Task: estimate the DFT-r2SCAN result for Hf$_2$CrMn$_3$ [R$\bar{3}$m] (-0.75% [1$\bar{1}$00] uniaxial strain) (remark: doubtful).
Answer: average Poisson strain 0.102 %

Task: estimate the PET-OMat-S (machine-learned potential) result for Cs3RbS2 [P-4m2] (at 1 GPa).
Answer: average volume per atom 42.2 A^3/atom

Task: estimate the DFT-PBEsol result for GdCuOSe [P4/nmm] (+2.25% [100] uniaxial strain).
Answer: net spin moment 1.75 μB/atom

Task: estimate the DFT-PBEsol result for VPtGa$_2$ [P4/mmm] (remark: without LO-TO splitting).
Answer: top zone-centre optical mode 268 cm⁻¹

Q: What does DFT (LDA) give for 2H-NbS$_2$ (+3% [11$\bar{2}$0] uniaxial strain)?
A: The average volume per atom is 17.9 A^3/atom.

Task: estimate the DFT-HSE06 result for MnP2 [P6/mmm] (remark: not the ground state).
Answer: calculated energy gap 0.00 eV

Q: What does PET-OMAD-S (machine-learned potential) give for RbAlSi [P6$_3$/mmc]?
A: The lowest optical phonon frequency at Γ (imaginary shown as negative) is 58.80 cm⁻¹.

Task: estimate the r2SCAN+SOC result for KH$_2$SI [Pmma].
Answer: ΔH$_f$ -0.81 eV per atom

Task: estimate the DFT-PBEsol result for ordered Mo$_{0.625}$W$_{0.375}$ [Cmmm].
Answer: average volume per atom 15.5 A^3/atom

Q: What does DFT-PBEsol give for Ba2La4SO7 [R3m] (+4.5% biaxial strain in the (0001) plane)?
A: The lowest optical phonon frequency at Γ (imaginary shown as negative) is 53.34 cm⁻¹.

Task: estimate the r2SCAN+rVV10+SOC result for SrGeBr$_6$ [Fm$\bar{3}$m].
Answer: ΔH$_f$ -1.20 eV per atom

Q: What does DFT-r2SCAN give for Hf$_2$In [P6$_3$/mmc]?
A: The average volume per atom is 21.5 A^3/atom.

Task: estimate the DFT (LDA) result for fluorite-type NiSi$_2$.
Answer: mean density of states in a window of roughly ±0.2 eV centred on E$_F$ 0.295 states/eV per atom and Fermi-surface average of v$_F$ 6.749 10⁵ m/s

Q: What does DFT-r2SCAN give for ordered In$_{0.5}$Al$_{0.5}$N [P3m1] (+1.5% [0001] uniaxial strain)?
A: The average Poisson strain is -0.384 %.

Q: What does HSE06+D3(BJ) give for ordered Sr$_{0.5}$Ca$_{0.5}$I$_{0.25}$Br$_{1.75}$ [Cm]?
A: The lowest optical phonon frequency at Γ (imaginary shown as negative) is 26.90 cm⁻¹.

Task: estimate the DFT-HSE06 result for LaTiP2 [R-3m] (on the lattice of LaScP2).
Answer: mean density of states in a window of roughly ±0.2 eV centred on E$_F$ 0.434 states/eV per atom

Task: estimate the PBEsol+SOC result for LaBiRuAlO$_6$ [R3].
Answer: mean density of states in a window of roughly ±0.2 eV centred on E$_F$ 0.455 states/eV per atom, highest spin magnetic moment among all atomic sites 0.694 Bohr magnetons and largest orbital moment magnitude on any atom 0.081 Bohr magnetons

Task: estimate the r2SCAN+rVV10 result for ZrMoTiTe$_6$ [R3] (remark: doubtful: the cell and its end members may not have kept one structure).
Answer: formation energy referenced to the R$\bar{3}$ phases of Mo$_2$TiTe$_6$ and Zr$_2$TiTe$_6$ 2.701 meV atom⁻¹

Task: estimate the DFT-r2SCAN result for Ni$_2$AuAl [P4/mmm] (with the lattice vectors of Ni$_2$AuGa).
Answer: net spin moment 0.00 μB/atom

Task: estimate the PET-OMAD-S (machine-learned potential) result for TaRh [P4/mmm].
Answer: elastic stiffness c44 95.72 GPa, Voigt-Reuss-Hill Poisson ratio ν$_{VRH}$ 0.345, v$_L$ (polycrystal) 4.728 km/s, aggregate shear-wave velocity V$_S$ 2.299 km/s and Debye temperature (elastic) 309.3 K

Q: What does rVV10 give for galena (PbS) [Fm-3m] (+3% uniaxial strain along [110], other dimensions held)?
A: The lowest optical phonon frequency at Γ (imaginary shown as negative) is -33.66 cm⁻¹.

Task: estimate the r2SCAN+D3(BJ)-ATM result for AuAgBaF6 [C2] (+4.5% shear strain between [001] and [010]).
Answer: E$_{strained}$ − E$_{unstrained}$ 0.082 meV atom⁻¹ and shear component of the stress tensor 0.040 GPa

Q: What does r2SCAN+rVV10 give for Hf3V2In [Cmmm]?
A: The average volume per atom is 19.4 A^3/atom.

Task: estimate the SevenNet-0 (machine-learned potential) result for Sc$_3$CoIrSn [I4/mmm].
Answer: shear modulus (VRH average) 28.49 GPa, VRH Young's modulus 78.55 GPa, highest Γ-point phonon frequency of the simulation cell 223.5 cm⁻¹, formation energy referenced to the P4/mmm phases of Sc$_3$Ir$_2$Sn and Sc$_3$Co$_2$Sn -5.512 meV atom⁻¹, Voigt-Reuss-Hill Poisson ratio ν$_{VRH}$ 0.378 and v$_L$ (polycrystal) 4.403 km/s